Computed values

Q: What does DFT-LDA give for the neutral point defect v<sub>Zr</sub> (next to 2 Ge and 4 Si) in Zr<sub>3</sub>GeSi (C2/m) (30 atoms per supercell, pure elements as reference) (remark: doubtful: it includes the strain energy of another functional's geometry)?
A: The defect formation energy is 4.2 eV.

Q: What does DFT-LDA give for the neutral point defect v<sub>As</sub> (site 2 of 2) in Ga<sub>3</sub>NAs<sub>2</sub> (C222<sub>1</sub>) (24 atoms per supercell, pure elements as reference) (remark: doubtful: it includes the strain energy of another functional's geometry)?
A: The defect formation energy is 2.5 eV.

Task: estimate the GGA-PBEsol result for a neutral Ga vacancy (site 2 of 6) in Ga6Al2N5P3 (Pm) (32-atom cell, from the pure elements) (remark: doubtful).
Answer: defect formation energy 5.1 eV

Task: estimate the DFT-LDA result for the neutral point defect v<sub>Po</sub> in La<sub>2</sub>PoH<sub>4</sub> (R-3m) (49 atoms per supercell, pure elements as reference) (remark: doubtful: it includes the strain energy of another functional's geometry).
Answer: defect formation energy 3.2 eV

Q: What does HSE give for a neutral Hf-on-Ru antisite in HfRuPtSi2 (I-4m2) (45-atom cell, from the pure elements) (remark: doubtful: it includes the strain energy of another functional's geometry)?
A: The defect formation energy is 2.1 eV.

Task: estimate the HSE result for a neutral Ni-on-Mg antisite in MgHfNi4 (F-43m) (24-atom cell, from the pure elements) (remark: doubtful: it includes the strain energy of another functional's geometry).
Answer: defect formation energy 0.0 eV

Q: What does r²SCAN give for a neutral Ge-on-V antisite (site 1 of 5) in V12RuGe3 (Pmmm) (32-atom cell, from the pure elements)?
A: The defect formation energy is 0.4 eV.

Task: estimate the r²SCAN result for the neutral point defect v<sub>As</sub> (site 1 of 2) in Y<sub>4</sub>As<sub>3</sub>Sb (Cmmm) (32 atoms per supercell, pure elements as reference).
Answer: defect formation energy 4.0 eV